Calculated properties

* single Mg adatom on clean NiSi(010) (Pnma setting with b as the shortest axis): RPBE (remark: the same calculation in r2SCAN+rVV10 missed its lab check on barriers; probably depends on the cell's size; the thin slab distorts; the surface is metastable, as it has a lower form) minimum activation energy for surface diffusion by hopping 0.536 eV, second-lowest directional hopping barrier for surface diffusion 0.978 eV